1. N dangling bond (backed by three Ga) with O in place of the N near the interface of SiO2 on the polar faces of Al0.25Ga0.75N, interface 2 (SiO$_2$ on N-polar Al$_{0.25}$Ga$_{0.75}$N(000$\bar{1}$)), 1.1 Å into the Al$_{0.25}$Ga$_{0.75}$N: HISS (remark: one site in one model; shallow levels aren't counted) stable charge across the gap of Al0.25Ga0.75N 0.00 e
2. N dangling bond (backed by two Si and one Al) with Se in place of the N near the interface of Si3N4 on the polar faces of Al0.25Ga0.75N, 1.1 Å into the amorphous Si3N4 from interface 1, the metal face, (0001), of Al0.25Ga0.75N against Si3N4: HISS (remark: one site in one model; shallow levels aren't counted; a stable charge may be missing) stable charge across the gap of Al0.25Ga0.75N 0.00 e
3. N dangling bond (backed by three Ga) with O in place of the N near the interface of Al2O3 on Al0.25Ga0.75N(0001), interface 2 (Al$_2$O$_3$ on N-polar Al$_{0.25}$Ga$_{0.75}$N(000$\bar{1}$)), 1.2 Å into the Al$_{0.25}$Ga$_{0.75}$N: HSE06 (remark: one site in one model; shallow levels aren't counted) stable charge across the gap of Al0.25Ga0.75N 0.00 e